MgHfZrO5 in Amm2 was studied in PBE (remark: doubtful), where its hole conductivity effective mass (directional harmonic mean) equals 1.118 mₑ.
The (010) surface of PdPt5Ge3 in Amm2 (17.6 Å film) was studied in PBEsol, where its N(E) within ~0.2 eV of EF equals 0.271 states/eV per atom.
ordered Ta0.5Nb0.5ReSi4 in P-1, triclinic was studied in PBEsol (remark: doubtful: it includes the strain energy of another functional's geometry), where its enthalpy of formation equals -0.50 eV/atom.
a VReSi4(100) slab in C2/m, monoclinic (11.6-Å-thick slab) was studied in LDA (remark: doubtful: it includes the strain energy of another functional's geometry), where its specific surface energy equals 2.71 J m⁻².